First-principles data

gas-phase dissociative ionization e⁻ + AsH2(NMe2) → AsH(NMe2)⁺ + H + 2 e⁻ by r2SCAN-D4//ωB97X-D3(BJ) (remark: not checked against measurements) -> 0 K thermochemical threshold energy 9.56 eV
two-atom system of uncharged V and Br in free space, lowest-energy state found, ratio of the interatomic potential to the unscreened nuclear repulsion by scalar-relativistic r2SCAN (remark: not checked against measurements; r2SCAN's free V atom has a configuration that isn't the lowest in CCSD(T)) -> screening function φ(1.5 Å) 0.00149, screening function φ(1.6 Å) 0.000838, screening function φ(1.8 Å) -2.4e-05, screening function φ(2 Å) -0.000491
reaction in water in which H$_{2}$O$_{2}$ oxidizes the Si–H bond of Si(SiH$_{3}$)F$_{2}$–H (a molecular model of silicon), 3 extra explicit H2O, [etchant] = 1 M, multistep oxidation pathway by ωB97M-V/C-PCM//B3LYP-D4 (remark: this method missed its lab check; probably too high, as this functional overestimates saddles with a long O-O bond) -> second transition-state free energy at 25 °C for oxygen–hydrogen bond formation with hydrogen transfer and cleavage of the Si–H and O–O bonds, referenced to infinitely separated reactants 104.0 kJ/mol
amorphous Si3N4 with 4.3 NH2 and 4.3 NH per nm², carrying the product of N-H* + MoO2Br2 → N-MoO2Br* + HBr, reaction MoO2Br* + H2 → MoHOBr(OH)*, 1.16 nm² cell by r2SCAN+rVV10 (remark: its edge-sharing tetrahedra may be unusually reactive; one patch of a glass that a learned potential made; the precursor's own reaction is doubtful; the slab has a lower form) -> interatomic distance across the newly formed H–O bond in the relaxed product 0.96 Å, interatomic distance across the newly formed Mo–H bond in the relaxed product 1.67 Å
gas-phase reaction In(NHtBu)3 → In(NHtBu)2 + NHtBu by PBE0-D3(BJ) (remark: not checked against measurements) -> bond dissociation enthalpy (BDE) at 298 K 255.2 kJ/mol, entropy of reaction at 298 K and 1 bar 199 J/(mol K)
InGaZnO$_{4}$ (amorphous, quench rate = 270 K/ps), Zn atom (bonded to 4 O; 2.68 Å from the defect) at interstitial H (charge +1; as a hydroxyl; nearest metals Zn at 2.2 Å, Ga at 2.4 Å, Zn at 2.6 Å, Zn at 2.7 Å and In at 2.7 Å) by DFT (r2SCAN) (remark: such values missed their lab check; a learned potential made the glass) -> ⁶⁷Zn quadrupole coupling constant (C_Q) 22.9 MHz, η (EFG) 0.28
wurtzite GaN with Mg on 6.25% of the cation sites and compensating vacancies on 2.08% of the N sites, 0 GPa, one Ga$_{45}$Mg$_{3}$N$_{47}$ quasirandom supercell, lowest of the unconstrained ferroelectric switching paths found, 48 formula units by r2SCAN+rVV10 -> volume per cation at the transition state 23.49 Å³, saddle-point c/a ratio 1.640, theoretical bandgap energy (at the transition state) 1.23 eV
the reaction MoO(OH)Br2* + H* → MoOBr2* + H2O* on Mo(321) by harmonic transition-state theory on r2SCAN+rVV10//rev-vdW-DF2 (remark: the same calculation in rev-vdW-DF2 missed its lab check on barriers; only an estimate, as no saddle converged; further bonds break past the saddle) -> log10 of the forward rate constant in s⁻¹ at 200 °C, per site at unit coverages -1.5, log10 of the forward rate constant in s⁻¹ at 300 °C, per site at unit coverages 1.3, log10 of the forward rate constant in s⁻¹ at 400 °C, per site at unit coverages 3.3